TiRuCu (I4mm) by AM05 => V/N 13.5 A^3/atom
C₄H₆N₂S₂Sn (Pmmn), at 1 GPa by HSE06+D3 => calculated band gap E_g 4.97 eV
AgH₂OCl (Pmma) by hybrid DFT (HSE06) (remark: doubtful: it relaxed to a cell whose proportions differ from the given one's by over 8%) => calculated minimum direct band gap 3.067 eV
YPd2Mg3 (P6/mmm) by r²SCAN+rVV10 (remark: doubtful: it includes the strain energy of another functional's geometry) => formation energy -0.54 eV/atom
ScHfIn₄ (F4̄3m) by hybrid DFT (HSE06) => density of states within about 0.2 eV of the Fermi energy 0.384 states/eV per atom
NiCo2Sn2 (Pmma) by DFT (r2SCAN) => magnetic moment 0.22 μB per atom
BiAsS (Pnma) by PET-OMAD-S (machine-learned potential) => formation energy -0.17 eV/atom
SnSeS (P4̄m2) by rev-vdW-DF2 (remark: doubtful: the gap is so narrow that the bands may be crossed or inverted) => calculated minimum direct band gap 0.205 eV